Simulation summary

We ran r2SCAN meta-GGA on trigonal CaSnRuO6 [P-31c] and found that its modulus of rigidity is 47.1 GPa, its Young's modulus (Y) is 123 GPa, its Poisson's ratio (μ) is 0.31, its crystallographic density Dx is 5.01 g cm⁻³, its bulk modulus under hydrostatic loading is 91.1 GPa and its universal anisotropy factor AU is 0.98.